## FeMnNb₆ (I4/mmm)
r2SCAN results
DOS at the Fermi level: 0.90 per eV per atom

## Al₃AuV₁₂ (Pmmm)
r2SCAN results
DOS at the Fermi level: 1.12 per eV per atom

## RuMoB (Pnma)
r2SCAN results
DOS at the Fermi level: 0.42 per eV per atom

## Ga₃Pt₄MgY₂ (P4̄m2)
r2SCAN results
DOS at the Fermi level: 0.40 per eV per atom

## Hf3NiPd2GaAl2 (Amm2)
r2SCAN results
DOS at the Fermi level: 0.24 per eV per atom

## Rh6In5Ga (Cmmm)
r2SCAN results
DOS at the Fermi level: 0.56 per eV per atom

## FeLaSi₂ (Cmcm)
r2SCAN results
DOS at the Fermi level: 0.39 per eV per atom

## Au₅PdMg₄ (P4/mmm)
r2SCAN results
DOS at the Fermi level: 0.31 per eV per atom

## InMgBa₂ (Fm3̄m)
r2SCAN results
DOS at the Fermi level: 0.91 per eV per atom

## Ga₃ZnZr₂ (Fmmm)
r2SCAN results
DOS at the Fermi level: 0.28 per eV per atom

## Al₂Pd₈Zr (Immm)
r2SCAN results
DOS at the Fermi level: 0.35 per eV per atom

## ZrTi3Zn (Cmcm)
r2SCAN results
DOS at the Fermi level: 0.87 per eV per atom

## RuTa₂Hf₂ (I4/mmm)
r2SCAN results
DOS at the Fermi level: 1.05 per eV per atom

## Pt₃RhMo (Cm)
r2SCAN results
DOS at the Fermi level: 0.74 per eV per atom

## TiCoS₂ (Pnma)
r2SCAN results
DOS at the Fermi level: 0.22 per eV per atom

## AuNiSr₂As₂ (P6̄m2)
r2SCAN results
DOS at the Fermi level: 0.39 per eV per atom